With DFT (r2SCAN), we obtain for Li₃Ba₄SiP₂ (Pm) a formation energy of -0.8 eV atom⁻¹.
With DFT (r2SCAN), we obtain for MgInRhO₄ (Imma) a formation energy of -1.8 eV atom⁻¹.
Calculations on Zr2Bi (I4/mmm) with DFT (PBEsol) yield a formation energy of -0.4 eV atom⁻¹.
With r2SCAN+rVV10, we obtain for Ag₃PS₄ (Pmn2₁) a formation energy of -0.3 eV atom⁻¹.